Calculated properties

| formula | symmetry | case | theory | remark | result |
|---|---|---|---|---|---|
| HfMo₂N₃ | #182 | (101̄0) surface plane, film thickness 13.0 Å | rMS-RPBEl | doubtful: it includes the strain energy of another functional's geometry | surface energy 2.27 J/m^2 |
| AuGaSe₂ | #33 | (1 0 0) surface plane, film thickness 10.1 Å | DFT (LDA) | - | electron affinity χ 4.91 eV |
| CaY₃Ag₄ | #123 | neutral Y self-interstitial, 32 atoms per supercell, pure elements as reference | r2SCAN+rVV10 | - | defect formation enthalpy ΔH_f 3.20 eV |
| VCoGe | #62 | - | DFT-r2SCAN | - | lattice parameter a 6.020 Å; b lattice parameter 3.634 Å; unit-cell parameter c 6.899 Å; ρ 8.033 g/cm³; mean NN distance 2.375 Å; average bond length from V to its 11 closest atoms 2.680 Å |
| Cs₂SnPbBr₆ | #83 | - | DFT-HSE06 | - | mean atomic volume 40.5 Å3/atom |
| AgAl3 | P4/nmm | (001) surface, 15.8 Å film | r2SCAN+SOC | doubtful: it includes the strain energy of another functional's geometry | surface energy 1.17 J/m^2 |
| zircon-type thulium vanadate | - | - | mTASK | - | max. atomic spin moment m_s 1.910 μ_B |
| K₂Sc₂TeSeS₂ | #8 | - | DFT-PBEsol | - | incompressibility 42 GPa |